Simulation summary

[r2SCAN] As2CaO6 [No. 162], Ge_As, 1 in 6: net μ_spin per cell = 1 μ_B, maximum spin magnetic moment on a single atom = 0.096 μ_B
[r²SCAN+D3(BJ)-ATM] Cd6S5Se [No. 156], P_Se, 1 in 4 (remark: doubtful: the moment doesn't fit the electron count, so bands are partly filled on this k-mesh): net μ_spin per cell = 0.778 μ_B, maximum spin magnetic moment on a single atom = 0.240 μ_B